According to r2SCAN + harmonic transition-state theory, C$_{\mathrm{i}}$ diffusion in orthorhombic titanium monosilicide (TiSi) (Pnma) (slowest direction, parallel to [001]) (remark: not checked against measurements; reaching this path from the most stable site may cost more) has a log₁₀[D(100 °C)/(m² s⁻¹)] of -30.2, a log₁₀[D(400 °C)/(m² s⁻¹)] of -19.5, a log₁₀[D(800 °C)/(m² s⁻¹)] of -14.5, an apparent activation energy of the diffusion coefficient at 400 °C of 1.78 eV and a common logarithm of the diffusion frequency factor D₀ in m²/s at 400 °C of -6.2.

At the DFT-r2SCAN level, B on C's site next to B on C's site in C (Fd-3m) (in its lowest form at each charge) shows a minimum principal component of the elastic dipole tensor for q = 0 (positive = expansive) of 6.7 eV, a P$_2$ (q = 0), elastic dipole tensor eigenvalue with P$_1$ ≤ P$_2$ ≤ P$_3$ (positive for expansion) of 14.5 eV and a largest eigenvalue of the defect force-dipole tensor at charge 0 (positive when the defect expands the lattice) of 14.5 eV.

At the HSE06 + Boltzmann transport with a constant mean free path level, orthorhombic La3 Pd4 Si4 (Immm) (r2SCAN-relaxed structure, a < b < c) (remark: the same calculation in r2SCAN missed its lab check; so anisotropic that a polycrystal's value can lie far from the mean) shows an ordinary low-field Hall coefficient R$_H$ for B ∥ a at 295 K (negative for electrons) of 2.91 ×10⁻¹⁰ m³/C, an ordinary low-field Hall coefficient R$_H$ for B ∥ b at 295 K (negative for electrons) of 1.62 ×10⁻¹⁰ m³/C, a low-field ordinary R$_H$ (295 K, H ∥ c) of -0.614 ×10⁻¹⁰ m³/C and an orientationally averaged weak-field ordinary Hall coefficient at 295 K of 1.31 ×10⁻¹⁰ m³/C.

At the DFT-r2SCAN level, orthorhombic titanium disilicide (TiSi$_2$) (Fddd) (C54 structure, axes b < a < c, in biaxial tension in (010), equal strains in the plane, free along its normal) (remark: past the first instability in r2SCAN) shows a strain energy at 10% biaxial strain of 237.8 meV atom⁻¹, a strain energy at 12% biaxial strain of 313.5 meV atom⁻¹, a strain energy at 14% biaxial strain of 391.6 meV atom⁻¹, a strain energy at 16% biaxial strain of 471.3 meV atom⁻¹, a strain energy at 18% biaxial strain of 551.4 meV atom⁻¹ and a strain energy at 20% biaxial strain of 631.2 meV atom⁻¹.